r²SCAN predicts that a PtScP(10$\bar{1}$2) slab (P$\bar{6}$m2) has a surface energy of 1.33 J/m2.
r²SCAN gives SrHf4N6 (Cmcm) a density of 10.24 g/cm³, an energy above competing phases of -41 meV/atom and a cohesive energy of 6.91 eV/atom.
r²SCAN gives an O interstitial ($\mathrm{O_{i}}$) in Ta$_2$Ba$_4$O$_9$ (P6$_3$/m) a binding energy of one added O atom of -0.27 eV, a volume that one added O atom takes up of 2.1 Å³ and a change of the cell's net moment with one O atom added of 0.00 μB.
r²SCAN predicts that an In$_3$GeO$_6$(130) slab (Cmc2$_1$) has a work function of 5.51 eV.